SevenNet-l3i5 (machine-learned potential) predicts that Mn1 Ni2 Pt1 (space group Pmmm, #47) (remark: not the ground state) has a lowest zone-centre optic mode frequency (negative when imaginary) of 68.62 cm-1.